Calculated properties

With r2SCAN, we obtain for ZnAlAsSe (space group #25) a formation energy per atom of -0.70 eV per atom.

Calculations on Cu3NiCr8S16 (space group #160) with r2SCAN yield a formation energy per atom of -0.89 eV per atom.

With r2SCAN+rVV10, we obtain for Mn2Se3 (space group #12) a formation energy per atom of -0.78 eV per atom.

Calculations on Ti2AuN MAX phase with r2SCAN yield a formation energy per atom of -1.22 eV per atom.